DFT results

At the r2SCAN-D4//ωB97X-D3(BJ) level, dissociative ionization of gaseous SiF₂Cl into SiF₂ + Cl⁺ + 2 e⁻ by electron impact (remark: not checked against measurements) shows a reaction threshold energy from thermochemistry at 0 K of 16.02 eV.
According to ωB97M-V//ωB97X-D3(BJ), gaseous SnCl4 (name: tin tetrachloride) has a Cl 3p character of the excess-electron orbital in the relaxed anion of 49 %, a Sn 5s character of the excess-electron orbital in the relaxed anion of 35 %, a Sn 5p character of the excess-electron orbital in the relaxed anion of 11 % and a root-mean-square radius of the excess electron's orbital at the optimized anion geometry of 2.3 Å.
According to r²SCAN, the boron–vacancy pair moving on the silicon sublattice in 4H-SiC (P6₃mc, no. 186) (path: the lowest for long-range travel within one plane, charge 0) (remark: not checked against measurements) has a diffusion energy barrier of 6.36 eV.
At the ωB97X-D3(BJ) level, gaseous GeH2(OMe)2 (name: dimethoxygermane) shows a center–ligand internuclear distance R(Ge–H) of 1.533 Å, a center–ligand internuclear distance R(Ge–O) of 1.773 Å, a H-Ge-H bond angle of 117 °, a minimum bond angle θ(H–Ge–O) of 105 °, a maximum bond angle θ(H-Ge-O) of 111 ° and an O-Ge-O bond angle of 109 °.
According to rev-vdW-DF2 on r2SCAN+rVV10 geometries, the reaction Si-N + NH3 → Si-NH2 + H-N of one molecule with one Si-N bond in silicon-rich hydrogenated amorphous silicon nitride (SiN:H) with 13% H (modelled as Si52N56H16) (at the bond with the lowest transition state found) (remark: barely checked against measurements; the glass is a bond-switching model; probably about 0.2 eV too low, to judge by coupled cluster on molecules) has an activation energy relative to the molecule's lowest-energy state next to the bond of 1.01 eV.
At the rev-vdW-DF2 level, COOH adsorbed on the Ni/Si-terminated NiSi(111) surface shows a shortest O–Si bond length between adsorbate and surface of 1.80 Å, a shortest C–Si bond length between adsorbate and surface of 1.93 Å, a d_max(O-C) within the adsorbate of 1.32 Å and an O–H bond length in the adsorbate of 0.98 Å.
At the r2SCAN+rVV10 level, the reaction Hf(NMe2)4 → Hf(NMe2)3* + NMe2* (Hf(NMe2)4 = tetrakis(dimethylamido)hafnium) at a full inhibitor layer of butanethiol (bound by BuSH → C4H9S* + ½ H2; 5.7 per nm²), less one molecule per cell, on clean (0001) facet of Ru (1.57 nm² periodic slab model) (remark: not checked against measurements; from a constrained structure, not a true saddle) shows an E_TS relative to the separated reactants of 4.49 eV, an activation barrier relative to the adsorbed state of 5.15 eV and a change in transition-state energy on inhibition, inhibited minus uninhibited, most favourable site on each surface of 7.69 eV.
According to r2SCAN+rVV10, butanal adsorbed on amorphous SiO2 with 4.1 OH per nm² (coverage 0.69 per nm², intact) (remark: one small patch, and a learned potential made the glass; the surface is metastable, as it has a lower form; at best metastable, as a reacted form is lower in r2SCAN+rVV10) has a shortest hydrogen bond donated by surface O-H groups, H···O distance of 1.80 Å, a largest change in C-C bond length on adsorption of -0.020 Å and a largest Δd(C-O) on adsorption of 0.019 Å.
According to scalar-relativistic MP2, an isolated system of one neutral lithium atom and one neutral nickel atom (b = 0 trajectory on the lowest electronic state found, as a function of relative translational energy) (remark: not checked against measurements; less sure, as one determinant describes the pair poorly; far from CCSD(T), as second order isn't enough) has a minimum interatomic separation R_min in a collision at 3 eV of 1.237 Å.
According to r²SCAN, the 12 non-hydroxyl O atoms (those within 4 Å of the defect) at interstitial H (charge +1; as a hydroxyl; nearest metals Ga at 2.3 Å, Ga at 2.7 Å, Zn at 2.7 Å, In at 2.8 Å and Zn at 3.0 Å) in amorphous InGaZnO₄ generated with a cooling rate of 270 K/ps (remark: not checked against measurements; a learned potential made the glass; without the cell's charged background, about 0.2 eV higher per unit of positive charge) has an average defect-induced change in the initial-state O 1s binding energy of the same atoms of 0.16 eV.
At the r2SCAN+rVV10 level, polar orthorhombic (Pca21) HfO2 with Ce on 12.5% of the cation sites, with the dopants filling adjacent cation planes in turn, normal to the polar phase's b axis (stress-free, Hf28Ce4O64 cell) (remark: not checked against measurements) shows an average high-frequency dielectric constant ε_∞ of 5.02.
According to B2GP-PLYP-D3(BJ)//ωB97X-D3(BJ), gaseous Rh(Me-amd)(C2H4)2 (name: (N,N'-dimethylacetamidinato)bis(ethylene)rhodium) (remark: not checked against measurements) has a vertical ionisation energy (VIE) of 7.33 eV, an AIE of 7.04 eV and an adiabatic electron affinity (EA_a) of -0.01 eV.
According to HSE06-D3(BJ)//r2SCAN+rVV10 with a CCSD(T) cluster correction, the etch step (*N)2(*NH)SiBr + HF(g) + H2O(g) → (*N)2(*NH)SiF + HBr(g) + H2O(g) (HF replacing Br, with H2O as the proton's relay) on β-Si₃N₄(0001) (NH₂: 6.0 nm⁻², NH: 6.0 nm⁻²) (lateral cell size: 1.50 nm²) (remark: not checked against measurements) has a ΔE_ads of the co-adsorbed reactant pair (negative if favorable) of -1.05 eV, a reaction energy ΔE_r (free reactants → free products) of -0.50 eV, a reaction energy ΔE_r (free reactants to adsorbed products, desorption excluded) of -1.16 eV and an energy to remove the two co-adsorbed product molecules to the gas phase of 0.66 eV.
According to r²SCAN, an In atom (neighbours O at 2.14, 2.17, 2.25, 2.32 and 2.41 Å; H at 1.81 Å; nearest metal Zn at 3.06 Å; 1.81 Å from the defect) at an O vacancy holding two H (charge 0; as two H on metals; the missing O was bonded to 4 In; nearest metals In at 2.1 Å, In at 2.2 Å, In at 2.2 Å, In at 2.3 Å and Zn at 3.5 Å) in amorphous In-Zn oxide (In:Zn = 1:1) (remark: not checked against measurements; a learned potential made the glass; with the core hole its sign may differ) has an In 1s binding energy shift in the initial-state approximation, relative to the In mean in the pristine film of 0.11 eV and an In 1s binding energy shift without final-state effects, relative to the same atom in the absence of the defect of -0.09 eV.
According to scalar-relativistic LDA, an isolated pair of neutral La and Hg atoms (lowest electronic state found, relative to the separate atoms) (remark: not checked against measurements) has an energy relative to the separated atoms at R = 0.4 Å of 9369.5 eV, an energy relative to the separated atoms at R = 0.45 Å of 6566.2 eV, an energy relative to the separated atoms at R = 0.5 Å of 4755.2 eV, an energy relative to the separated atoms at R = 0.6 Å of 2622.6 eV, an energy relative to the separated atoms at R = 0.7 Å of 1508.8 eV and an energy relative to the separated atoms at R = 0.8 Å of 913.0 eV.
According to a collision-limit estimate on PBE0-D3(BJ), the gas-phase reaction MoCl3(OiPr)2 → MoCl3(OiPr) + OiPr (remark: not checked against measurements) has a maximum possible log10 k∞ at 200 °C, k∞ in s⁻¹ of -7.7, a maximum possible log10 k∞ at 300 °C, k∞ in s⁻¹ of -2.8 and a maximum possible log10 k∞ at 400 °C, k∞ in s⁻¹ of 0.6.
At the r2SCAN with HSE06 band edges level, a substitutional boron impurity at the fluorine site (B_F) in trigonal YOF (remark: the host's gap may be too narrow) shows a (+2/+1) CTL above the VBM of 4.26 eV, a (+2/+1) CTL below the CBM of 2.38 eV, a (+1/0) CTL above the VBM of 4.68 eV, a (+1/0) CTL below the CBM of 1.96 eV, a (0/-2) CTL above the VBM of 5.11 eV and a (0/-2) CTL below the CBM of 1.53 eV.
At the r²SCAN level, a substitutional copper impurity at the indium site (Cu_In) in zincblende InP (F4̄3m, no. 216) (q = -2) shows a distance between Cu and its 4 nearest P neighbours of 2.32 Å and a stretching force constant between copper and each of its 4 nearest phosphorus atoms of 3.1 eV/Å².
At the ωB97M-V//r2SCAN+rVV10 level, the reaction Ti(hfac)4* + 4 H* (on O) → Ti vacancy holding 4 H + Ti(hfac)4(g) at a top Ti atom (originally bonded to 5 O) on bare anatase TiO2(101) (1.55 nm² cell) (remark: not checked against measurements; a state may be metastable; crowded by its periodic images) shows an energy to desorb the etch product of 2.13 eV.
According to RPBE on r2SCAN geometries, Ga on Re's site at the I2 stacking fault on (0001) in Re (P63/mmc) (remark: not checked against measurements; the reference site may not be converged) has an E_seg at the site nearest the fault plane, negative for binding of 0.126 eV and a minimum segregation energy among sites near the fault, negative if attractive of -0.017 eV.
At the optB88-vdW//r2SCAN+rVV10 level, the reaction C2H3O2* + H2O → AcOH + OH* at a full inhibitor layer of acetic acid (bound by AcOH + OH* → C2H3O2* + H2O; 4.5 per nm²) on hydroxylated m-ZrO₂(1̄11) with 4.5 bridging OH/nm² (1.33 nm² periodic slab model) (remark: r2SCAN+rVV10 missed its lab check on layers' densities and losses; a higher saddle may lie on the way; the saddle may be that of another motion) shows an activation barrier relative to the adsorbed state of 1.38 eV and an E_TS relative to the separated reactants of 0.21 eV.
At the RPBE on rescaled r2SCAN geometries level, a self-supporting film (orientation (110), thickness 1.81 nm) of MoSi₂ (I4/mmm, no. 139) (8 atomic planes, ordered array of 5.6 N adatoms per nm² on the upper surface, at 300 K, current flow in the [11̄1̄] direction) (remark: not checked against measurements) shows a ballistic-limit G/W of 5.14 G₀/nm, a G_ballistic/A of 0.218 ×10¹⁵ S/m², a bulk-normalized ballistic conductance per area of 1.50, a conductivity relative to bulk at the same constant relaxation time of 0.800 and a ballistic conductance ratio G/G_clean (same crystallographic direction) of 0.750.
According to HSE, oxygen vacancy in TaN(001)/amorphous SiO₂/TaN(001) capacitor stack with 4.0 nm⁻² of additional oxygen (in a-SiO₂, 3.9 Å from the outermost atomic plane of the electrode at interface 2, coordinated by 2 Si, 8.0×10¹³ cm⁻²) (remark: one site in one model) has a shortest Si–Si interatomic distance across the vacancy of 2.31 Å.
At the r2SCAN+rVV10 level, Sr on W's site in 2H-WSe2 (P63/mmc) (remark: the spin is unsure) shows an unpaired-spin count for q = -2 of 2 and a Sr site-projected magnetic moment inside the PAW augmentation sphere, defect charge -2 of 0.07 Bohr magnetons.